DFT results

ωB97X-D3(BJ) gives the WO2Cl2 + H2S → WO(OH)(SH)Cl2 addition transition state in the gas phase (reaction path with spin multiplicity 1) a H-S distance (breaking bond) of 1.62 Å, a Mayer bond order for the H-S bond being cleaved of 0.53, a length of the forming W–S bond of 2.60 Å, a MBO(W···S) for the bond being formed of 0.68, a length of the forming H–O bond of 1.24 Å and a MBO(H···O) for the bond being formed of 0.39. ωB97X-D3(BJ) predicts that the MoOCl4 + H2S → Mo(OH)(SH)Cl4 addition transition state in the gas phase (reaction path with spin multiplicity 1) has a H-S distance (breaking bond) of 1.76 Å, a Mayer bond order for the H-S bond being cleaved of 0.40, a length of the forming Mo–S bond of 2.58 Å, a MBO(Mo···S) for the bond being formed of 0.86, a length of the forming H–O bond of 1.12 Å and a MBO(H···O) for the bond being formed of 0.55.